Simulation summary

According to r2SCAN+U, Ra3Fe4MoO12 (C2) has a calculated band gap Eg of 3.54 eV.
At the HSE06 with spin-orbit coupling level, Au2 Li1 Rb1 Te2 (Cmme) shows a calculated band gap Eg of 1.89 eV.
According to r2SCAN, Cs3LiSn4 (Pmmn) (no spin) has a calculated band gap Eg of 1.05 eV.
According to r2SCAN, Li2 O4 U1 (C2/m) has a calculated band gap Eg of 2.08 eV.
At the r2SCAN level, I1 Na1 O4 (P2₁/c) shows a calculated band gap Eg of 0.95 eV.
According to r2SCAN+rVV10, Cu1 Na1 S3 Si1 (Cc) has a calculated band gap Eg of 2.42 eV.
According to QSGW, Ge1 Mg1 P2 (I4̄2d) has a calculated band gap Eg of 2.64 eV. Measurements on Ge1 Mg1 P2 (sphalerite, F-43m) find a band gap of 2.0 eV.
At the r2SCAN+rVV10 level, KLi2WO3F3 (P3) shows a calculated band gap Eg of 4.86 eV.
At the r2SCAN level, Bi1 I2 La2 (P3̄m1) shows a calculated band gap Eg of 0.00 eV.
According to HSE06, Cd3 Cs2 Pt4 (Ibam) has a calculated band gap Eg of 0.00 eV.
At the HSEsol level, Cd1 Li2 S4 Si1 (Pna2₁) shows a calculated band gap Eg of 3.88 eV. Experimentally, Cd1 Li2 S4 Si1 (orthorhombic, Pmn21) has a band gap of 3.76 eV.
At the DD-r2SCANH with spin-orbit coupling level, Ge1 Hf1 O4 (I4₁/a) shows a calculated band gap Eg of 7.28 eV.